{"compound": "third transition state in the aqueous cleavage of the Si-As bond of SiF3-AsH2 (a cluster model of arsenic-doped silicon) by F⁻", "system": "3 further explicit waters, etchant at 1 mol/L, associative path; at this point: Si-As breaks and 2 H transfers", "method": "B3LYP-D4/C-PCM", "d(Si–As) for the bond to the leaving group [Å]": 3.572, "magnitude of the imaginary frequency ν‡ [1/cm]": 53}
{"compound": "bare β-Si3N4(0001)", "system": "N atom (in C10H29N5Ta; bonded to 2 C and Ta; N-C 1.45 to 1.46 Å, N-Ta 2.06 Å; one of 2 alike) of reacted Ta(NMe2)5 (split into C8H23N4Ta (on N and Si), H (on N) and C2H6N (on Si)), coverage 0.67 per nm²", "method": "r2SCAN+rVV10", "remark": "the surface is metastable, as it has a lower form; other products may be lower", "Δz above the uppermost heavy atom of the adsorbate-free surface [Å]": 3.6}
{"compound": "amorphous In-Ga-Zn oxide (In:Ga:Zn = 3:2:1)", "system": "O atom (neighbours Ga at 1.80 Å (which has 4 O), Ga at 1.89 Å (3 O), Zn at 1.94 Å (4 O); 3.0 Å from the defect) at an O vacancy (charge 0; the missing O was bonded to 1 In, 1 Ga and 1 Zn; nearest metals Zn at 1.5 Å, Ga at 1.7 Å, In at 2.5 Å, In at 3.1 Å and Ga at 3.4 Å)", "method": "LAK on r2SCAN geometries", "remark": "such values missed their lab check; a learned potential made the glass", "C_Q(¹⁷O) [MHz]": 4.86, "electric-field-gradient (EFG) asymmetry η": 0.36}
{"compound": "clean MgO(100)", "system": "ordered monolayer of the phosphonic acid C8H19O3P (R-PO(OH)2 → RPO3H* + H*, R = octyl, H* on a surface anion), 4.55 molecules per nm², 2 per cell", "method": "r2SCAN+rVV10 on rev-vdW-DF2 geometries", "remark": "not checked against measurements; protons moved, so the layer isn't quite the equation's product; the molecules pull a cation off the surface, and may etch it", "ΔE_rxn per molecule (vs uncoated surface + gas, negative if favourable) [eV]": -3.46}
{"compound": "V2AlC", "space_group": "P6_3/mmc, hexagonal", "system": "Fe diffusion via vacancies, on Al's site, paired with a vacancy of Al", "method": "PBEsol on r2SCAN geometries", "remark": "the same calculation in r2SCAN missed its lab check", "diffusion activation energy at constant vacancy concentration [eV]": 1.02}
{"compound": "pristine Mo(110)", "system": "C atom (bonded to 3 H and N; C-N 1.45 Å) of intact adsorbed Mo(NMe2)4, coverage 0.89 per nm²", "method": "RPBE ΔSCF on r2SCAN+rVV10 geometries", "remark": "its lab check passed, but had no case like this; partly dissociated, with a bond stretched by over 18%; the hole is probably overscreened in this small cell; a charge-transfer final state, so the main line may lie higher", "C 1s core-level binding energy relative to EF (calibrated against one experimental peak) [eV]": 286.33}
{"compound": "second intermediate in the aqueous cleavage of the Si-Si bond of Si(OH)-Si at a corner of a ten-atom cage cut from silicon and capped with H, as on a (111) face (a cluster model of silicon) by F⁻ with NH4⁺", "system": "3 further explicit waters, etchant at 1 mol/L, its parts already together, associative path; at this point: with the bond broken and a new group on the center", "method": "ωB97M-V/SMD//B3LYP-D4", "Wiberg bond index of the Si–Si bond to the leaving group": 0.35, "central Si atomic charge (IAO) [e]": 1.00, "IAO partial charge of the leaving silicon atom [e]": -0.19, "Wiberg bond index of the newly formed Si–F bond": 0.48}
{"compound": "Ti substituting for Al at the coincidence interface of Al3Sc(111) with Ta-terminated WC-type TaN(0001)", "system": "most stable site, one solute atom per 0.87 nm², matched at 1:4 surface cells, rotated by 0°, TaN strained by -1.6% and -1.6%", "method": "r²SCAN", "remark": "an idealized interface, with no sites tried inside the TaN", "solute-to-nearest-Al distance for the Ti solute [Å]": 2.82, "solute-to-nearest-Ta distance for the Ti solute [Å]": 2.84, "solute-to-nearest-Sc distance for the Ti solute [Å]": 2.94, "solute-to-nearest-N distance for the Ti solute [Å]": 3.77, "Hirshfeld magnetic moment of the Ti solute [μB]": 0.00, "Ti solute Voronoi volume [Å³]": 17.3}
{"compound": "bond-breaking step that turns adsorbed AlH(CH3)Cl into adsorbed Al(CH3)Cl plus hydrogen adatom on Al/Ru-terminated RuAl(110)", "method": "r2SCAN+rVV10//rev-vdW-DF2", "remark": "the same calculation in rev-vdW-DF2 missed its lab check; the slab's lower magnetic state isn't used", "activation energy from the adsorbed reactant [eV]": 0.04, "ETS − E(gas-phase reactant) [eV]": -3.24}
{"compound": "Si(100)-(2×1), with one H on each dimer atom", "system": "reaction Si-H* + InCp → Si-In* + CpH (ligand exchange on a hydrogen-ended surface), 1.18 nm² cell", "method": "r2SCAN+rVV10", "new In-Si bond length in the product [Å]": 2.76}
{"compound": "gas-phase insertion reaction of GeH2 with Ga(CH3)3 giving Ga(GeH2CH3)(CH3)2", "method": "ωB97X-D3(BJ)", "r(Ga–C) of the reacting bond in the first reactant [Å]": 1.97, "MBO(Ga–C) for the reacting bond in the first reactant": 1.03, "Hirshfeld charge q_Ga in reactant 1 [e]": 0.52}
{"compound": "wurtzite AlN", "space_group": "P6_3mc, hexagonal", "system": "vacancy-Zn pair (VAl–ZnAl), charge -1, spin 3/2, about Cs symmetry, nucleus: Al with 4 N at 1.87 to 1.89 Å, 3.75 Å from the atom with the most spin, mean of 2 alike", "method": "HSE", "remark": "the isotropic part lacks core polarization", "smallest-magnitude principal value of the ²⁷Al hyperfine tensor [MHz]": -8.14, "intermediate-magnitude principal component of A(²⁷Al) [MHz]": -9.14, "aluminum-27 A-tensor principal value with the largest magnitude [MHz]": -9.31}
{"compound": "amorphous In-Ga-O with In:Ga = 1:5", "system": "O atom (bonded to 1 In and 2 Ga; to 1 In and 1 Ga without the defect; 2.56 Å from the defect) at an O vacancy (charge 0; the missing O was bonded to 4 Ga; nearest metals Ga at 1.5 Å, Ga at 2.0 Å, Ga at 2.3 Å, Ga at 2.4 Å and Ga at 3.3 Å)", "method": "r²SCAN", "remark": "such values missed their lab check; a learned potential made the glass", "C_Q(¹⁷O) [MHz]": 5.85, "electric-field-gradient (EFG) asymmetry η": 0.69}
{"compound": "Ti2AlC", "space_group": "P6_3/mmc, hexagonal", "system": "bound P–vacancy pair, with the vacancy on the Al site,, P next to 6 Ti and 6 Al", "method": "r²SCAN", "partial charge on phosphorus from Bader analysis [e]": -1.58, "P Bader volume [Å³]": 25.9}
{"compound": "amorphous In-Zn oxide (In:Zn = 1:1)", "system": "O atom (bonded to 1 In and 2 Zn at 1.88 to 2.04 Å), defect-free, quenched sample 5", "method": "r²SCAN", "remark": "such values missed their lab check; a learned potential made the glass", "C_Q(¹⁷O) [MHz]": 3.52, "electric-field-gradient (EFG) asymmetry η": 0.36}
{"compound": "bixbyite Y2O3", "system": "Si-F pair (SiY–FO), charge -2, on the Y site with 6 O at 2.25 to 2.33 Å", "method": "r²SCAN", "Y Bader charge (mean of 3 atoms, 2.7 Å from defect centre) [e]": 2.19, "atoms-in-molecules (AIM) charge of one oxygen atom 2.7 Å from the defect's center [e]": -1.58, "atoms-in-molecules (AIM) charge of one oxygen atom 2.9 Å from the defect's center [e]": -1.59, "O Bader charge (mean of 2 atoms, 3.0 Å from defect centre) [e]": -1.44, "atoms-in-molecules (AIM) charge of one oxygen atom 3.3 Å from the defect's center [e]": -1.47, "atoms-in-molecules (AIM) charge of one oxygen atom 3.4 Å from the defect's center [e]": -1.47}
{"compound": "CaAg2", "space_group": "Imma, orthorhombic", "method": "TASK", "remark": "not checked against measurements", "SF, summed over both spins [Å⁻²]": 19.9, "Fermi velocity averaged over the Fermi surface [×10⁵ m/s]": 9.24, "N(EF) [states/(eV atom)]": 0.318}
{"compound": "bare Ru(0001) surface", "system": "band of the symmetric Ru-N stretch of NH2 bonded to two Ru (2 modes per cell) at the reacting site after the step N2H4 → NH2* + NH2* (N2H4 dissociates at its N-N bond), 1.0 nm² cell", "method": "GGA-PBEsol", "remark": "such values missed their lab check in r2SCAN+rVV10; the product may have lower forms", "intensity-weighted ⟨ν̃_harm⟩ [1/cm]": 519}
{"compound": "non-crystalline SiOₓ of composition x = 1.75 (Si40O70 cell)", "system": "reaction Si-Si + HBr → Si-Br + H-Si of one molecule with one Si-Si bond, at one 2.3 Å bond picked for a low product, with the attacked Si bonded to 3 O and 1 Si, and the leaving Si to 3 O and 1 Si at angles of 110°, 110° and 111° to the bond", "method": "r2SCAN+rVV10", "remark": "the glass is a bond-switching model", "zero-point correction ΔE_ZPE for the intact molecule adjacent to the bond before reaction (vs. isolated molecule and pristine glass) [eV]": 0.07, "zero-point vibrational energy correction to the reaction energy (isolated molecule and bare glass as reactants) [eV]": 0.13}
{"compound": "Br-covered Pd(111) at a coverage of 5.1 Br atoms/nm², starting from the clean surface", "system": "reaction HBr(g) → Br(surface) + 1/2 H2(g), 0.79 nm² cell", "method": "r2SCAN+rVV10", "remark": "this method missed its lab check; its electronic state is in doubt; r2SCAN+rVV10's magnetism here may be an artefact", "mean energy change of the reaction on going from zero to this coverage [eV]": -1.56}
{"compound": "ScAl7N8", "space_group": "Cm", "system": "Li on Sc's site, an ordered alloy", "method": "HSE", "nearest-neighbour Li–N distance, charge state +3 [Å]": 1.82, "Li displacement from the ideal lattice site, charge state +3 [Å]": 0.64, "nearest-neighbour Li–N distance, charge state +1 [Å]": 1.89, "Li displacement from the ideal lattice site, charge state +1 [Å]": 0.03, "nearest-neighbour Li–N distance, charge state 0 [Å]": 1.90, "Li displacement from the ideal lattice site, charge state 0 [Å]": 0.10}
{"compound": "ZB GaAs", "system": "S-Ga pair (SAs–GaAs), charge +1, spin 1, about Cs symmetry, nucleus: As with 4 Ga at 2.45 to 2.49 Å, 3.94 Å from the atom with the most spin, mean of 2 alike", "method": "PBEsol on HSE06 geometries", "remark": "the ground state is unsure", "⁷⁵As NQCC [MHz]": -24.0, "atomic spin population (Voronoi partitioning) [electrons]": 0.065}
{"compound": "halite-structure MgO with 2 Y at Mg sites plus 1 Mg vacancy, 16 formula units per cell", "system": "lowest arrangement found, stress-free, space group C2, pseudocubic axes a ≤ b ≤ c", "method": "DFT-LDA", "remark": "not checked against measurements; includes local shifts around the defects", "average polar displacement of Mg along a [Å]": 0.000, "b component of the average Mg polar displacement [Å]": 0.008, "c component of the average Mg polar displacement [Å]": 0.008, "polarization estimated from nominal ionic charges [μC cm⁻²]": 0.5}
{"compound": "interstitial H in amorphous In-Ga-Zn-O with an In:Ga:Zn atomic ratio of 5:1:3", "system": "168-atom sample no. 2", "method": "r2SCAN + transition-state theory", "remark": "a learned potential made the glass; not checked against measurements", "H/D diffusivity ratio, DH/DD, at 100 °C": 2.2, "H/D diffusivity ratio, DH/DD, at 200 °C": 1.8, "H/D diffusivity ratio, DH/DD, at 300 °C": 1.6}